Computed values

| Crystal | Case | Method | Remark | Result |
|---|---|---|---|---|
| loss of one O atom from adsorbed CHCC(O)CHCHCC to the Rh(100) surface, leaving CHCCCHCHCC* and O* | - | rev-vdW-DF2 | - | C–O distance in the transition state, breaking bond 2.04 Å; TS imaginary mode frequency with a frozen slab (absolute value) 361 cm-1; net atomic Bader charges summed over the adsorbate in the transition state -1.38 e; ZPVE correction to the forward barrier height -0.08 eV |
| N2H4* → 2 NH2* on I-precovered Mo(321) (6.3 I/nm²) | supercell area of 1.11 nm² | RPBE//rev-vdW-DF2 | the barrier may be too high, as the path starts above the reactants' lowest state | energy barrier for the surface reaction from the adsorbed initial state 0.99 eV; ETS − E(separately adsorbed products) 3.60 eV; ΔETS relative to the clean surface (gas-phase reference for both) 1.55 eV |
| hydrogen-passivated Si(100)-2×1 surface with one H bonded to each dimer Si atom | reaction Si-H* + PCl3 → Si-PCl2* + HCl (ligand exchange on a hydrogen-ended surface), cell area 1.18 nm² | r2SCAN+rVV10 | - | length of the newly formed P–Si bond in the product 2.30 Å |
| amorphous In-Zn mixed oxide with a molar In-to-Zn ratio of 5:1 | In atom (bonded to 6 O at 2.11 to 2.24 Å), quenched sample no. 7, free of defects | r2SCAN | such values missed their lab check, which had only other elements; a learned potential made the glass | C_Q(¹¹⁵In) 116 MHz; asymmetry parameter of the nuclear quadrupole interaction 0.76 |